Computed values

SiC (silicon carbide) in P6_3mc, phosphorus substituting for silicon at a (0001) quadruple Shockley-type stacking fault, (4,4) in Zhdanov notation,, 4H structure, Zhdanov symbol written toward the silicon face, +1 charge state, energy zero at its cubic site in the bulk on the lower-energy side of the polar stacking fault / PBEsol on rescaled r2SCAN geometries (VASP) (remark: not checked against measurements; uncertain by about 0.01 eV from the potential step across the fault) / site energy at 0.9 Å from the fault center toward the anion face (hexagonal stacking) 0.171 eV / site energy at 1.6 Å from the fault center toward the cation face (cubic stacking) 0.122 eV / E_site (cubic stacking, 3.5 Å from the fault midplane toward the anion face) 0.098 eV
GaAs in F-43m, C on As's site at the coherent twin boundary on (111), a rotation twin, charge -1, relative to its site in the bulk on the polar fault's lower-energy side / HSE06 on r2SCAN geometries (VASP) (remark: not checked against measurements; uncertain by about 0.005 eV from the potential step across the fault) / E_seg (hexagonal stacking, 1.2 Å from the fault midplane toward the cation face) 0.038 eV / E_site (cubic stacking, 2.1 Å from the fault midplane toward the anion face) 0.015 eV / site energy at 4.5 Å from the fault center toward the cation face (cubic stacking) 0.003 eV
Ge in Fd-3m, interstitial Fe at the intrinsic stacking fault on (111), charge 0, relative to its lowest site in the bulk / r2SCAN (VASP) (remark: not checked against measurements) / site energy at 11.9 Å from the fault center with 4 Ge neighbors 0.008 eV / site energy at 13.1 Å from the fault center with 6 Ge neighbors 0.167 eV